DFT results

Compound & Space group & System & Functional & Remark & Result \\
\hline
Ga$_{3}$AsP$_{2}$O$_{12}$ & C2 & +1.6% biaxial strain parallel to (001) & HSE06@PBE & - & calculated band gap 5.79 eV \\
SnTiO4 & P-3m1 & - & HSE03 & - & calculated smallest direct gap 3.862 eV \\
Y2GaN3 & Cm & - & TPSS & - & hole mass (harmonic mean over directions) 0.431 m_e \\
HgZnSTe & R3m & - & Stillinger-Weber (force field) & - & lowest optical phonon at the zone centre (negative if imaginary) 60.00 cm⁻¹ \\
gallium(II) telluride & - & 2D sheet & PBE & - & calculated smallest direct gap 2.037 eV \\
HfNbGe2Si2 & C2 & +0.5% uniaxial strain along [010] & PET-OMat-S (machine-learned potential) & - & volume 16.4 Å³ per atom \\
LaNaPI & P4/mmm & with the lattice vectors of NaLaAsI & PBE & - & bulk modulus 34 GPa \\
MgLi$_{4}$GeO$_{4}$ & C2/m & 2.5 GPa & PBEsol & - & longest distance from Li to its first shell of neighbours 2.167 Å; change in volume -2.757 % \\
tin strontium titanium oxide (SnSrTi$_{2}$O$_{6}$) & Amm2 & - & MACE-MPA-0 (machine-learned potential) & - & bulk modulus 70 GPa \\
ordered Sc$_{0.8}$Ga$_{0.2}$N & C2/m & -2% biaxial strain parallel to (100) & PBE & - & volume 10.9 Å³ per atom \\
hafnium tantalum niobium silicide (HfTaNb$_{2}$Si$_{4}$) & Pmmm & - & RPBE & doubtful: it includes the strain energy of another functional's geometry & energy of formation -0.32 eV per atom \\
calcium manganese sulfide (CaMnS$_{2}$) & I4$_{1}$/amd & - & PBE & - & elastic Debye temperature 401.4 K \\